Within LDA, trigonal ScAl2Si2 (#164) is found to have a formation energy per atom of -0.34 eV per atom.
trigonal RbMgSbCl6 (#149) was studied in r²SCAN, where its frequency of the lowest Γ-point optical mode (negative values denote imaginary frequencies) equals 27.71 cm^-1, its average ε∞ equals 2.869, its directionally averaged long-wavelength refractive index equals 1.694 and its extraordinary minus ordinary refractive index equals -0.151.
Within MACE-MPA-0 (machine-learned potential), rhombohedral SrSc2HfO6 (#148) is found to have a B0 of 91 GPa.
Within HSE06+D3(BJ), monoclinic TaNb2Te6H3 (#8) is found to have a B0 of 63 GPa.
trigonal CsK2I3 (#164) was studied in HISS+SOC, where its computed minimum direct band gap equals 4.874 eV.
L21 Co2FeAl (-2.4% [001] uniaxial strain) was studied in PBEsol+SOC, where its magnetic moment per atom equals 1.23 μB per atom. As measured, unstrained Co2FeAl (L2_1, Fm-3m) has a saturation moment per atom of 1.23 μB.
tetragonal Ag4CuAu3As4 (#121) was studied in HSE, where its density of electronic states g(E) within roughly 0.4 eV on either side of the Fermi level equals 0.294 states/eV per atom.
Within evGW@r2SCAN, TlHfS2Cl (P21/m) is found to have a computed minimum direct band gap of 3.025 eV.
Within HSEsol, CoNi2Ga (P4/mmm) (-3% uniaxial strain along [001]) is found to have a frequency of the lowest Γ-point optical mode (negative values denote imaginary frequencies) of 171.4 cm^-1.
monoclinic BaSrHfPtO6 (#8) was studied in RS-DDH, where its computed bandgap equals 3.73 eV.
Within GGA-PBEsol, hexagonal Lu2TeSeH2 (#187) (SL with (m, n) = (1, 1)) is found to have a direction-averaged hole mass mh (harmonic mean) of 0.155 m_e, a polycrystalline shear modulus in the Voigt-Reuss-Hill approximation of 69.52 GPa, a VRH Young's modulus of 164.7 GPa, an elastic stiffness constant C11 of 172.1 GPa, an elastic stiffness constant C12 of 45.01 GPa and an elastic stiffness constant C13 of 41.77 GPa.
Within r²SCAN, Na2TiTeO6 (R3) (-2.4% biaxial strain in the (0001) plane, other dimensions held) is found to have an elastic strain energy of 14.87 meV per atom and an average in-plane normal stress (+ tensile, − compressive) of -8.377 GPa.